Formula; Space group; Method; Average distance between V and its 4 nearest neighbours [angstrom]; Average distance between Nb and its 4 nearest neighbours [angstrom]
VNbCa3O8; Cm, monoclinic; r2SCAN; 1.723; 1.840